gas-phase reaction HCl + SiF(OSiH3)3 → HF + SiCl(OSiH3)3, second reactant: a molecular model of a fluoride; surface modeled: silica
functional: ωB97X-D3(BJ)
r(H–Cl) of the reacting bond in the first reactant: 1.28 Å
Mayer bond order of the reacting H-Cl bond in the first reactant: 0.99
R_Si–F (reacting bond in reactant 2): 1.58 Å
second-reactant Mayer bond order for the Si–F bond that undergoes reaction: 1.22
second reactant's Hirshfeld charge on the reaction-site silicon atom: 0.63 e

Ti(CH3)Cl3 + SiH4 → Ti(SiH3)(CH3)Cl2 + HCl silylation transition state in the gas phase, via the spin-singlet route
functional: ωB97X-D3(BJ)
length of the forming H–Cl bond: 1.39 Å
H–Cl Mayer bond order (forming bond): 0.64

the transition state of the gas-phase silylation YCl3 + SiH4 → Y(SiH3)Cl2 + HCl, singlet path
functional: ωB97X-D3(BJ)
length of the forming H–Cl bond: 1.36 Å
H–Cl Mayer bond order (forming bond): 0.72

the transition state of the gas-phase silylation SiHCl3 + SiH2Cl2 → SiHCl2SiHCl2 + HCl, singlet path
functional: ωB97X-D3(BJ)
length of the forming H–Cl bond: 1.66 Å
H–Cl Mayer bond order (forming bond): 0.33